{"formula": "NaCl-type Al0.75Sc0.25N with Y substituting 8.33% of the cations", "case": "fully relaxed Al32Sc12Y4N48 supercell, one special quasi-random structure", "xc": "HSE06 on r²SCAN+rVV10 geometries", "remark": "not checked against measurements", "VBO vs. wurtzite phase, anion-site alignment [eV]": 1.06, "ΔCBM vs. wurtzite, anion alignment [eV]": -1.10}
{"formula": "rocksalt AlN co-doped with 8.33% Zn on the cation sublattice and 8.33% O on the anion sublattice", "case": "fully relaxed Al44Zn4N44O4 supercell, one special quasi-random structure", "xc": "HSE06 on r²SCAN+rVV10 geometries", "remark": "not checked against measurements", "VBO vs. wurtzite phase, anion-site alignment [eV]": 0.68, "ΔCBM vs. wurtzite, anion alignment [eV]": 1.49}
{"formula": "Mg/Zr co-substituted AlN in the layered hexagonal phase, kept flat, with cation-site fractions of 8.33% and 8.33%, respectively", "case": "fully relaxed Al40Mg4Zr4N48 supercell, one special quasi-random structure", "xc": "HSE06 on r²SCAN+rVV10 geometries", "remark": "not checked against measurements", "VBO vs. wurtzite phase, anion-site alignment [eV]": 0.89, "ΔCBM vs. wurtzite, anion alignment [eV]": 0.19}
{"formula": "layered hexagonal Al0.67Sc0.33N (layers constrained to be planar) co-doped with 2.08% Ca on the cation sublattice and 2.08% O on the anion sublattice", "case": "fully relaxed Al31Sc16CaN47O supercell, one special quasi-random structure", "xc": "HSE06 on r²SCAN+rVV10 geometries", "remark": "not checked against measurements", "VBO vs. wurtzite phase, anion-site alignment [eV]": 1.24, "ΔCBM vs. wurtzite, anion alignment [eV]": -0.59}